Simulation summary

Within HSE06, the Fe(Ga)–N(i) complex in wurtzite GaN (charge -1, spin 3/2, about Cs symmetry, nucleus: Ga with 4 N at 1.86 to 1.94 Å, 3.35 Å from the atom with the most spin, mean of 2 alike) (remark: the isotropic part lacks core polarization) is found to have a ⁶⁹Ga A-tensor eigenvalue of least magnitude of 15.9 MHz, a gallium-69 hyperfine parameter along the principal axis of second-strongest coupling of 17.0 MHz and a principal value of A(⁶⁹Ga) with the greatest magnitude of 19.8 MHz.